SevenNet-0 (machine-learned potential) gives neutral Mo on the W site (MoW) in ordered CrW0.5Mo0.5C2 (Pmm2) (pure-element reservoirs, 32-atom supercell) a defect formation energy of -0.02 eV.

r2SCAN+D3(BJ) gives S6 Se4 Sn3 Ti2 (P3m1) a calculated widest gap near the Fermi level of 0.334 eV and a calculated gap between filled and empty levels of 0.334 eV.

GGA-PBEsol predicts that neutral Sr on the Ti site (SrTi) in O12 Sc1 Sr4 Ti3 (Im-3m) (pure-element reservoirs, 40-atom supercell) has a defect formation energy of 10.55 eV.

GGA-PBEsol predicts that Lu substituting for Sc (LuSc) (next to 5 As and 1 Te) in As3 Sc4 Te1 (Cmmm) (on 1 of 16 sublattice sites) has a density of states within about 0.4 eV of the Fermi level of 0.293 states/eV per atom.

rev-vdW-DF2 gives C2 N3 Nb4 W1 (P3m1) a density of states within about 0.4 eV of the Fermi level of 0.340 states/eV per atom.

r²SCAN gives Ni substituting for Pd (NiPd) in Ag1 Mg1 Pd1 Sr1 (R3m) (on 1 of 8 sublattice sites) a density of states within about 0.4 eV of the Fermi level of 0.381 states/eV per atom.

r2SCAN+D3(BJ) predicts that ordered MoS1.2Se0.8 (Cm) (remark: doubtful) has a mean electron mass of 0.67 electron masses.

r²SCAN predicts that a (010) slab of Cl3 K2 Rb1 (Immm) (12.7 Å thick layer) has an electron affinity of 0.79 eV.

HSE gives Ti substituting for Nb in Nb3Mo5 (Im-3m) (1 in 12) a substitution energy of 0.08 eV.

WC gives neutral In on the Sn site (InSn) (site 1 of 3) in In1 La2 Pd3 Sn4 (P-4m2) (periodic cell with 30 atoms) a density of states within about 0.4 eV of the Fermi level of 0.407 states/eV per atom.

r²SCAN predicts that Ge2 Ta1 Zr2 (P4/mbm) has a density of states within about 0.4 eV of the Fermi level of 0.443 states/eV per atom, a shear modulus (Hill average) of 100.3 GPa, a Young's modulus (Hill average) of 247.9 GPa, an elastic constant C11 of 298.9 GPa, an elastic constant C12 of 95.15 GPa and an elastic constant C13 of 98.27 GPa.

HSE gives a (100) slab of Co1 F3 Na1 (Pnma) (11.2 Å thick layer) (remark: not the ground state) a net moment of 0.60 μB per atom.

HSE gives the (110) surface of Ta4NbW (P4/mmm) (9.2 Å film) (remark: doubtful) a density of states within about 0.2 eV of the Fermi level of 0.709 states/eV per atom.

GGA-PBEsol gives a (001) film of ZrTa8Nb2 (about 7 Å thick (on the ordered crystal's own axes), with V for the outermost Ta) a work function of 3.88 eV.

r2SCAN+SOC gives the (010) surface of Pd4AuIn (C2/m) (7.8 Å film) a work function of 4.84 eV.

GGA-PBEsol predicts that Ni substituting for Pd (NiPd) (site 2 of 4) in Bi1 Cu2 Pd9 (P4/mmm) (on 1 of 18 sublattice sites) has a density of states within about 0.4 eV of the Fermi level of 0.876 states/eV per atom, a spin polarisation near the Fermi level of -10.15 %, a net spin moment of the cell of 1.613 μB and a largest spin moment on one atom of 0.727 μB.